Crystal, Symmetry, Functional, Result, measured
Tl3SbS3, "R3m, #160", r²SCAN+rVV10, ρ_calc 7.13 g/cm³; energy above the convex hull of competing phases -8 meV/atom; E_coh per atom 3.15 eV/atom, -
CaVO3, "C2/c, #15", r²SCAN+U, ρ_calc 4.29 g/cm³, "CaVO3 (perovskite type, Pnma): density = 4.291 g/cm³ (X-ray cell volume)"
Sc4In2TeO12, "P1, #1", r2SCAN, ρ_calc 5.45 g/cm³; energy above the convex hull of competing phases 18 meV/atom; E_coh per atom 5.79 eV/atom, -
beta-zinc(II) oxalate, -, r2SCAN, ρ_calc 3.51 g/cm³; energy above the convex hull of competing phases 81 meV/atom; E_coh per atom 5.35 eV/atom, -
Zr3N4, P63/m, PBE, ρ_calc 5.17 g/cm³; energy above the convex hull of competing phases 107 meV/atom; E_coh per atom 7.10 eV/atom, Zr3N4 (phase not stated): density = 5.9 g/cm³
MnFe5N2, "C2, #5", r2SCAN, ρ_calc 6.94 g/cm³; energy above the convex hull of competing phases 140 meV/atom; E_coh per atom 4.58 eV/atom; electronic DOS g(E_F) 0.54 per eV per atom, -
Cs2AgNbSe4, "Fddd, #70", r²SCAN+rVV10, ρ_calc 4.71 g/cm³; energy above the convex hull of competing phases -39 meV/atom; E_coh per atom 3.91 eV/atom, -
LaNi5Ga3, Cmcm, r2SCAN, ρ_calc 7.88 g/cm³; energy above the convex hull of competing phases 41 meV/atom; E_coh per atom 4.38 eV/atom; electronic DOS g(E_F) 0.55 per eV per atom, -
GdPtGa, "Pnma, #62", r2SCAN, ρ_calc 11.79 g/cm³; energy above the convex hull of competing phases -68 meV/atom; E_coh per atom 5.33 eV/atom; electronic DOS g(E_F) 0.52 per eV per atom, -
Mo4CoB3, "I4/mcm, #140", r2SCAN, ρ_calc 9.01 g/cm³; energy above the convex hull of competing phases 48 meV/atom; E_coh per atom 6.10 eV/atom; electronic DOS g(E_F) 0.40 per eV per atom, -
Y(BH4)Br2, "C2/c, #15", r²SCAN+rVV10, ρ_calc 3.30 g/cm³; energy above the convex hull of competing phases -12 meV/atom; E_coh per atom 3.81 eV/atom, -
YMgTl, P-62m, PBE, ρ_calc 6.82 g/cm³; energy above the convex hull of competing phases -103 meV/atom; E_coh per atom 2.92 eV/atom; electronic DOS g(E_F) 0.14 per eV per atom, -
La2VReO6, P21/c, r2SCAN, ρ_calc 8.04 g/cm³; E_coh per atom 6.59 eV/atom, -
CsCu2I3, "F-43m, #216", r²SCAN+rVV10, ρ_calc 4.85 g/cm³; energy above the convex hull of competing phases 29 meV/atom; E_coh per atom 2.94 eV/atom, CsCu2I3 (Cmcm): density = 5.01 g/cm³ (single crystal)
elemental bismuth, "P6/mmm, #191", r²SCAN+rVV10, ρ_calc 10.66 g/cm³; E_coh per atom 2.45 eV/atom; electronic DOS g(E_F) 0.547 per eV per atom, "Bi (R-3m): cohesive energy = 2.15 eV per atom; Bi (native bismuth, R-3m): density = 9.8 g/cm³"
defect chalcopyrite CdGa2S4, I-4, r²SCAN+rVV10, ρ_calc 4.03 g/cm³; E_coh per atom 3.66 eV/atom, density = 4.03 g/cm³ (defect chalcopyrite)